Computed values

Calculations on a neutral nitrogen vacancy (site 1 of 5) in Hf6Zr2C3N5 (Cm) (48-atom supercell) with r²SCAN yield a mean outward displacement of first-shell atoms from the defect site of 0.060 Å and a largest displacement of a host atom of 0.065 Å.
With r²SCAN, we obtain for a neutral titanium vacancy (next to 8 Al and 4 Ti) in Ti3Nb3Al10 (Cmmm) (32-atom supercell) a mean outward displacement of first-shell atoms from the defect site of -0.028 Å and a largest displacement of a host atom of 0.046 Å.
With r²SCAN, we obtain for a neutral H vacancy in Rb2PdH6 (Fm-3m) (36-atom cell) a mean outward displacement of first-shell atoms from the defect site of 0.018 Å and a largest displacement of a host atom of 0.046 Å.
With r²SCAN, we obtain for a neutral indium vacancy (next to 4 Au, 3 In and 3 Sn) in Au4In4Sn3Sb (P1) (36-atom supercell) a mean outward displacement of first-shell atoms from the defect site of -0.072 Å and a largest displacement of a host atom of 0.287 Å.
Calculations on a neutral lead vacancy (next to 4 Se and 2 Te) in Pb6SSe2Te3 (P1) (24-atom supercell) with GGA-PBEsol yield a mean outward displacement of first-shell atoms from the defect site of -0.004 Å and a largest displacement of a host atom of 0.279 Å.
Calculations on a neutral indium-on-phosphorus antisite (site 4 of 4) in InAl5P4Sb2 (P3m1) (48-atom supercell) with r²SCAN yield a mean outward displacement of first-shell atoms from the defect site of 0.133 Å and a largest displacement of a host atom of 0.235 Å.
With GGA-PBEsol, we obtain for a neutral Te vacancy (site 2 of 2) in Pb5HgTe6 (C2/m) (36-atom cell) (remark: doubtful: the cell's symmetry or starting geometry may have kept it from a lower structure) a mean outward displacement of first-shell atoms from the defect site of 0.128 Å and a largest displacement of a host atom of 0.221 Å.
With HSE, we obtain for a neutral gallium vacancy (site 2 of 3) in InGa5Al2N8 (C222) (32-atom supercell) a mean outward displacement of first-shell atoms from the defect site of 0.212 Å and a largest displacement of a host atom of 0.301 Å.
With r²SCAN, we obtain for a neutral manganese vacancy in MnIr3 (I4/mmm) (32-atom supercell) a mean outward displacement of first-shell atoms from the defect site of -0.028 Å and a largest displacement of a host atom of 0.041 Å.
Calculations on a neutral fluorine vacancy (site 2 of 3) in CsSc2F7 (Cmmm) (30-atom supercell) with r²SCAN yield a mean outward displacement of first-shell atoms from the defect site of -0.019 Å and a largest displacement of a host atom of 0.112 Å.
With r²SCAN, we obtain for a neutral aluminum-on-phosphorus antisite (site 2 of 4) in Ga2AlNP2 (Cm) (36-atom supercell) a mean outward displacement of first-shell atoms from the defect site of 0.109 Å and a largest displacement of a host atom of 0.172 Å.
With r²SCAN, we obtain for a neutral barium vacancy in BaPt2Ga2 (P4/nmm) (30-atom supercell) a mean outward displacement of first-shell atoms from the defect site of -0.058 Å and a largest displacement of a host atom of 0.138 Å.
With r²SCAN, we obtain for a neutral Zn vacancy (4-fold site) in Sr2Pd4Zn3Al (P-4m2) (30-atom cell) a mean outward displacement of first-shell atoms from the defect site of -0.116 Å and a largest displacement of a host atom of 0.119 Å.
Calculations on a neutral titanium vacancy in iron dititanate (P-1) (32-atom supercell) with HSE yield a mean outward displacement of first-shell atoms from the defect site of 0.230 Å and a largest displacement of a host atom of 0.377 Å.
Calculations on a neutral chromium-on-aluminum antisite (next to 12 Al) in CrAl7 (Fm-3m) (32-atom supercell) with GGA-PBEsol yield a mean outward displacement of first-shell atoms from the defect site of -0.045 Å and a largest displacement of a host atom of 0.045 Å.
With r²SCAN, we obtain for a neutral Rh vacancy in Ta2RhC (R-3m) (28-atom cell) a mean outward displacement of first-shell atoms from the defect site of -0.003 Å and a largest displacement of a host atom of 0.028 Å.
Calculations on a neutral Pt vacancy (site 2 of 5) in VPt14Ni (P4/mmm) (32-atom cell) with r²SCAN yield a mean outward displacement of first-shell atoms from the defect site of -0.049 Å and a largest displacement of a host atom of 0.069 Å.
Calculations on a neutral titanium vacancy (next to 8 Mo and 6 Ti) in Ti3Mo2Cu (P4/mmm) (24-atom supercell) with r²SCAN yield a mean outward displacement of first-shell atoms from the defect site of -0.033 Å and a largest displacement of a host atom of 0.062 Å.
With r²SCAN, we obtain for a neutral aluminum vacancy in Y2ScAlN4 (I-4) (40-atom supercell) a mean outward displacement of first-shell atoms from the defect site of 0.500 Å and a largest displacement of a host atom of 0.541 Å.
With r²SCAN, we obtain for a neutral scandium vacancy (4-fold site) in Sc4S3 (Cmmm) (28-atom supercell) a mean outward displacement of first-shell atoms from the defect site of -0.029 Å and a largest displacement of a host atom of 0.060 Å.
With r²SCAN, we obtain for a neutral gallium vacancy in TaPt9Ga2 (P4/mmm) (24-atom supercell) a mean outward displacement of first-shell atoms from the defect site of -0.027 Å and a largest displacement of a host atom of 0.091 Å.
Calculations on a neutral magnesium vacancy in MgAu6 (P4/mmm) (28-atom supercell) with r²SCAN yield a mean outward displacement of first-shell atoms from the defect site of -0.032 Å and a largest displacement of a host atom of 0.079 Å.
With r²SCAN, we obtain for a neutral molybdenum vacancy (next to 2 Ag, 1 Al, 10 Mo and 1 Pt) in Mo12PtAg2Al (P2/m) (32-atom supercell) a mean outward displacement of first-shell atoms from the defect site of -0.018 Å and a largest displacement of a host atom of 0.161 Å.
With r²SCAN, we obtain for a neutral titanium-on-hafnium antisite in HfTi4N4 (I4/m) (36-atom supercell) a mean outward displacement of first-shell atoms from the defect site of -0.055 Å and a largest displacement of a host atom of 0.055 Å.